| Formula | Space group | Functional | Nearest neighbours (Dy–Te) [Å] | Nearest neighbours (Bi–Te) [Å] | Nearest neighbours (K–Te) [Å] |
|---|---|---|---|---|---|
| K3Dy2BiTe6 | C2/m | r²SCAN+rVV10 | 3.09 | 3.14 | 3.46 |